DFT results

Crystal; Space group; Functional; D(EF) [per eV per atom]
rhombohedral intermetallic Y₃Pt₈Au; R3m; DFT (r2SCAN); 0.49
hexagonal Hf₄SiC₂Sb; P6̄m2; DFT (r2SCAN); 0.43
monoclinic sodium copper tin sulfide Na₂Cu₂SnS₄; C2/m; DFT (r2SCAN); 0.031
orthorhombic intermetallic Tm₃Pt; Pnma; DFT (r2SCAN); 0.94
orthorhombic intermetallic Ti₃AuAl₂; Cmmm; DFT (r2SCAN); 0.52
orthorhombic calcium lanthanum gallium silicide CaLa₃GaSi₃; Pmm2; DFT (r2SCAN); 0.47
Ni2Cu3Al; Cmmm; DFT (r2SCAN); 0.33
orthorhombic intermetallic Hf₄Ti₃Nb; Pmm2; DFT (r2SCAN); 0.89
tetragonal intermetallic MgPt₂Au; P4/mmm; DFT (r2SCAN); 0.58
tetragonal intermetallic Ba₈Pd₅Pt; I4̄; DFT (r2SCAN); 0.42
monoclinic intermetallic Ag₂Zn; C2/m; DFT (r2SCAN); 0.27
trigonal HfNbGeC; P3̄m1; DFT (r2SCAN); 0.35
tetragonal calcium platinum antimonide CaPt₄Sb₂; P4₂/mnm; DFT (r2SCAN); 0.42
tetragonal intermetallic Sr₂AgIn₄Ga₃; P4̄m2; DFT (r2SCAN); 0.27
tetragonal palladium platinum bismuth phosphide PdPt₇Bi₂P₂; I4/mmm; DFT (r2SCAN); 0.52
rhombohedral intermetallic Ti₂NbNi₂Zn₂; R3̄m; DFT (r2SCAN); 0.64